Computed values

compound & space group & functional & result \\
\hline
PdRh2Sr8 & P-1 & DFT-r2SCAN & net magnetization 0.021 T; Fermi-level spin polarization 4 % \\
Zn6NbZr & P4/mmm & DFT-r2SCAN & shear modulus 62.7 GPa; Young's modulus (Y) 160 GPa; negative ratio of transverse to axial strain 0.28; theoretical density 7.66 g cm⁻³; hydrostatic bulk modulus 120 GPa; A^U 0.74 \\
Y3Ag5Al6 & Immm & DFT-r2SCAN & width of the hyperbolic region 0.00 eV; mean imaginary part of the interband dielectric function from 800 to 2500 nm 40 \\
Ac2CuAlO6 & P4/mmm & r²SCAN shifted to the HSE06 gap & theoretical E_onset − Eg 0.33 eV; photon energy at which the direct absorption coefficient reaches 10 μm⁻¹ 2.32 eV; coefficient of direct absorption for 589 nm light 0.00 per μm; ideal solar cell efficiency η (thickness L = 0.5 μm, direct absorption) 14.2 % \\